{"compound": "TaW2", "space_group": "Fmmm, no. 69", "system": "(001)-oriented surface, t_film = 6.8 Å", "method": "SevenNet-l3i5 (machine-learned potential)", "surface energy [J/m²]": 3.01}
{"compound": "L10 NiFe", "space_group": "P4/mmm, no. 123", "system": "(110)-oriented surface, t_film = 10.5 Å", "method": "GGA-PBEsol", "surface energy [J/m²]": 2.75}
{"compound": "ordered CoGe0.5Si0.5", "space_group": "P21, no. 4", "system": "(001)-oriented surface, t_film = 9.1 Å", "method": "GGA-PBE", "surface energy [J/m²]": 1.81}
{"compound": "AlCu", "space_group": "R-3m, no. 166", "system": "(11-20)-oriented surface, t_film = 8.2 Å", "method": "LDA", "remark": "doubtful: it includes the strain energy of another functional's geometry", "surface energy [J/m²]": 1.43}
{"compound": "FeB-type titanium monosilicide", "space_group": "Pnma, no. 62", "system": "(100)-oriented surface, t_film = 6.5 Å", "method": "r²SCAN", "remark": "doubtful: it includes the strain energy of another functional's geometry", "surface energy [J/m²]": 2.40}
{"compound": "wurtzite aluminum monophosphide", "system": "(10-10)-oriented surface, t_film = 16.7 Å", "method": "LDA", "surface energy [J/m²]": 0.96}
{"compound": "NiAl5", "space_group": "C2/m, no. 12", "system": "(100)-oriented surface, t_film = 13.3 Å", "method": "MEAM (force field)", "surface energy [J/m²]": 0.60}
{"compound": "Sn4Ge3", "space_group": "C2/m, no. 12", "system": "(001)-oriented surface, t_film = 6.1 Å", "method": "r²SCAN", "remark": "doubtful: it includes the strain energy of another functional's geometry", "surface energy [J/m²]": 0.21}
{"compound": "L12 HfRh3", "system": "(111)-oriented surface, t_film = 4.5 Å", "method": "RPBE", "remark": "doubtful: it includes the strain energy of another functional's geometry", "surface energy [J/m²]": 1.94}
{"compound": "ordered Hf0.5Zr0.5O2", "space_group": "Cmmm, no. 65", "system": "(010)-oriented surface, t_film = 13.8 Å", "method": "MACE-MPA-0 (machine-learned potential)", "surface energy [J/m²]": 0.77}
{"compound": "hafnium(IV) silicate", "space_group": "Pmn21, no. 31", "system": "(100)-oriented surface, t_film = 8.9 Å", "method": "MACE-MPA-0+D3(BJ) (machine-learned potential)", "surface energy [J/m²]": 1.26}
{"compound": "CdZnS2", "space_group": "P3m1", "system": "(11-20) surface, 7.9 Å film", "method": "PET-OMAD-S (machine-learned potential)", "surface energy [J/m²]": 0.35}